First-principles data

compound, symmetry, case, functional, remark, result
Al₃IrHf₃Si₂(10-10) surface, #189, thickness t = 17.0 Å, MGGAC, -, density of states N(E) averaged over approximately E_F ± 0.2 eV 0.476 states/eV per atom
LaNiCuSi2, P4/nmm, "(100) surface, 6.1 Å film", PBEsol, -, density of states N(E) averaged over approximately E_F ± 0.2 eV 0.686 states/eV per atom
Al₃CuCo₂(110) surface, #123, thickness t = 10.0 Å, WC, -, density of states N(E) averaged over approximately E_F ± 0.2 eV 0.480 states/eV per atom; spin polarization ratio near the Fermi energy -11.95 %; max. atomic spin moment m_s 0.700 μ_B
PtB, P-3m1, "(10-10) surface, 15.9 Å film", r2SCAN, -, density of states N(E) averaged over approximately E_F ± 0.2 eV 0.182 states/eV per atom
Sn₂Au₃Pd₂(010) surface, #12, thickness t = 7.0 Å, r2SCAN, doubtful, density of states N(E) averaged over approximately E_F ± 0.2 eV 0.386 states/eV per atom
TaTi₂Si₆(001) surface, #21, thickness t = 13.1 Å, r2SCAN+SOC, -, density of states N(E) averaged over approximately E_F ± 0.2 eV 0.489 states/eV per atom
Al₃Ni₇, #12, -, PBEsol, -, density of states N(E) averaged over approximately E_F ± 0.2 eV 0.736 states/eV per atom; arithmetic mean of the Voigt and Reuss shear moduli 82.45 GPa; E_Hill 216.9 GPa; ν_H 0.316; longitudinal acoustic velocity (polycrystalline average) 6.440 km/s; isotropic aggregate V_S 3.343 km/s
AlLa₂Mg, #123, -, r2SCAN+D3(BJ)-ATM, -, density of states N(E) averaged over approximately E_F ± 0.2 eV 0.837 states/eV per atom; mean Fermi velocity ⟨v_F⟩ 2.706 10⁵ m/s
Pd₁₂W(001) surface, #204, thickness t = 11.0 Å, HSEsol, -, density of states N(E) averaged over approximately E_F ± 0.2 eV 0.473 states/eV per atom
La2Pd6In, P-3m1, "(10-11) surface, 11.6 Å film", r2SCAN, -, density of states N(E) averaged over approximately E_F ± 0.2 eV 0.307 states/eV per atom
La₂Sb(001) surface, #62, thickness t = 5.2 Å, HSE12, -, density of states N(E) averaged over approximately E_F ± 0.2 eV 1.333 states/eV per atom
PtCoW, #44, -, PBEsol, -, density of states N(E) averaged over approximately E_F ± 0.2 eV 0.782 states/eV per atom; mean Fermi velocity ⟨v_F⟩ 3.983 10⁵ m/s; arithmetic mean of the Voigt and Reuss shear moduli 136.3 GPa; E_Hill 356.6 GPa; ν_H 0.308; longitudinal acoustic velocity (polycrystalline average) 5.227 km/s